formula  case  functional  remark  result
amorphous phase of In-Ga-Zn-O with 3:1:1 cation stoichiometry  In atom (bonded to 6 O; 3.50 Å from the defect) at an O vacancy with one H 2.2 Å away (charge -1; as H on metal; the missing O was bonded to 4 In; the metals nearest to the vacant site are In at 1.8 Å, In at 2.0 Å, In at 2.4 Å, In at 2.6 Å and In at 3.7 Å)  LAK on r²SCAN geometries  such values missed their lab check, which had only other elements; a learned potential made the glass; it may ionize in a larger cell; metals trap two of the electrons, and in HSE06 such forms are almost never as stable as charge +1  ¹¹⁵In NQCC (C_Q) 303 MHz
amorphous In-Zn-O with In:Zn = 5:1  In atom (bonded to 5 O at 2.09 to 2.28 Å), sample 3, generated by quenching, no defect introduced  LAK on r²SCAN geometries  such values missed their lab check, which had only other elements; a learned potential made the glass  ¹¹⁵In NQCC (C_Q) 323 MHz
amorphous In-Ga-Zn oxide (In:Ga:Zn = 2:1:3)  In atom (bonded to 6 O; 3.24 Å from the defect) at interstitial H (charge +1; as a hydroxyl; nearest metals Zn at 2.5 Å, Zn at 2.5 Å, Zn at 2.6 Å, In at 2.7 Å and In at 3.2 Å)  DFT (r2SCAN)  such values missed their lab check, which had only other elements; a learned potential made the glass; includes a lasting rearrangement of the glass  ¹¹⁵In NQCC (C_Q) 195 MHz; electric field gradient asymmetry parameter 0.28
amorphous phase of In-Ga-Zn-O with 3:1:2 cation stoichiometry  In atom (bonded to 5 O and 1 H; to 6 O without the defect; 2.08 Å from the defect) at an O vacancy holding two H (charge +2; as one H on metal and a hydroxyl; the missing O was bonded to 1 In and 2 Zn; nearest metals Zn at 1.9 Å, Zn at 2.0 Å, In at 2.1 Å, In at 3.3 Å and Ga at 3.4 Å)  DFT (r2SCAN)  such values missed their lab check, which had only other elements; a learned potential made the glass; the sign means little, as η is near 1  ¹¹⁵In NQCC (C_Q) 39 MHz; electric field gradient asymmetry parameter 0.96